Computed values

| Formula | Symmetry | Case | Functional | Remark | Defect formation energy [eV] |
|---|---|---|---|---|---|
| tetragonal calcium cobalt copper germanide CaCoCuGe2 | I-4m2 | point defect Ge_Cu^{0}, 25-atom cell, from the pure elements | PET-OMat-S (machine-learned potential) | - | 0.7 |
| trigonal Si3C | P-3m1 | point defect C_Si^{0} (next to 3 C), 32-atom cell, Si-rich | PBEsol | - | 3.3 |
| palladium tin selenide PdSnSe4 | - | point defect v_Se^{0} (next to 2 Pd and 1 Sn) in a sheet, 36-atom cell, from the pure elements | HSE06 | - | 1.2 |
| tetragonal intermetallic Zr4IrPt | P4/mcc | point defect v_Ir^{0}, 24-atom cell, from the pure elements | HSE06 | doubtful: it includes the strain energy of another functional's geometry | 3.9 |
| trigonal intermetallic URuSn | P31m | point defect Sn_Ru^{0} (next to 6 Sn and 3 U), 27-atom cell, from the pure elements | PBEsol | - | 2.4 |
| rhombohedral indium aluminum arsenide In7AlAs8 | R3m | point defect v_As^{0} (site 7 of 8), 48-atom cell, from the pure elements | r²SCAN+D3(BJ)-ATM | doubtful: it includes the strain energy of another functional's geometry | 3.0 |
| tetragonal intermetallic Pd5AuIn4 | P4/mmm | point defect Pd_Au^{0}, 40-atom cell, from the pure elements | N12 | doubtful: it includes the strain energy of another functional's geometry | 0.0 |
| orthorhombic vanadium rhenium molybdenum sulfide V2ReMoS8 | Pmm2 | point defect Mo_V^{0} (site 1 of 2), 24-atom cell, from the pure elements | rVV10 | - | 0.0 |
| triclinic intermetallic La8Ru3Pt2 | P-1 | point defect Pt_La^{0} (site 2 of 4), 26-atom cell, from the pure elements | r²SCAN+SOC | doubtful: it includes the strain energy of another functional's geometry | 0.7 |
| rhombohedral Zn5S2SeTe2 | R3m | point defect v_Zn^{0} (next to 3 S and 1 Se), 40-atom cell, from the pure elements | r²SCAN | - | 3.3 |
| hexagonal yttrium nickel aluminum boride YNi3AlB | P6/mmm | point defect Ni_B^{0}, 36-atom cell, from the pure elements | SevenNet-l3i5 (machine-learned potential) | - | 1.5 |
| Ge11Si | R3 | neutral Si interstitial, 48-atom cell, Si-rich | HSE06 | doubtful: it includes the strain energy of another functional's geometry | 4.3 |
| triclinic hafnium titanium vanadium silicide HfTi2VSi8 | P1 | neutral vanadium antisite on the silicon site (next to 2 Hf, 2 Si and 4 Ti), 36-atom cell, from the pure elements | PET-MAD-S 1.6 (machine-learned potential) | - | 1.1 |
| hexagonal intermetallic Sc10Ga3Bi3 | P-62m | point defect Bi_i^{0}, 32-atom cell, from the pure elements | PET-OMAD-S (machine-learned potential) | - | -0.7 |
| tetragonal titanium gallium silicide Ti5GaSi2 | I4/mcm | point defect v_Ga^{0}, 32-atom cell, from the pure elements | HSE06 | doubtful: it includes the strain energy of another functional's geometry | 3.9 |
| CaCo3B2 | P6/mmm | neutral B vacancy, 36-atom cell, from the pure elements | PBEsol | - | 2.1 |